Calculated properties

rhombohedral Ga4Lu3InO12 (gallium lutetium indium oxide) (R3) by GGA-PBEsol (remark: doubtful: the cell and its end members may not have kept one structure) -> mixing enthalpy with respect to R3 GaLuO3 and R3 GaInO3 3.375 meV/atom